1. grain-boundary diffusion of O along the (10-12)[1-210] symmetric tilt boundary of hcp Ti: GGA-PBEsol (remark: the same calculation in r2SCAN missed its lab check; not relaxed in its magnetic state) segregation energy from its most stable site in bulk Ti (negative if bound) -0.08 eV